Computed values

At the the RPA on formation and cohesion (on r2SCAN's orbitals) level, intermetallic ScPt₄Al in No. 123 shows a formation energy by the RPA of -1.11 eV per atom and a cohesive energy by the RPA of 6.03 eV per atom.

According to r2SCAN+rVV10, In2SnO5 in Cc has a density of 6.94 g/cm³, an energy above competing phases of 52 meV/atom and a cohesive energy of 4.75 eV/atom.

At the HSE06 level, YBO₃ (yttrium borate) in No. 4 shows a calculated band gap of 6.49 eV.

According to r2SCAN+U, TiV2O4 in Fd-3m has a gain of the lowest order found, collinear or not, over the try's own of 0.0 meV per magnetic atom, a gain of a non-collinear order with the crystal held of 7.1 meV per magnetic atom, a gain of a non-collinear order over the lowest collinear one of 0.0 meV per magnetic atom, a gain of a non-coplanar order over the lowest flat or collinear one of 0.0 meV per magnetic atom, a lead of the lowest order, collinear or not, over parallel spins of 210 meV per magnetic atom and a magnetisation with spins free to turn of 0.00 T.